DFT results

According to r2SCAN meta-GGA, Y2Pd2In (P4/mbm) has a mean on-site force constant Φii of Y of 89 N/m, a mean on-site force constant Φii of Pd of 71 N/m and a mean on-site force constant Φii of In of 59 N/m.